Simulation summary

r2SCAN+rVV10 gives the Mössbauer hyperfine parameters of 121Sb in Sr2La4Sb3O2 (space group I4/mmm, tetragonal) a mean isomer shift against InSb of 1.53 mm/s.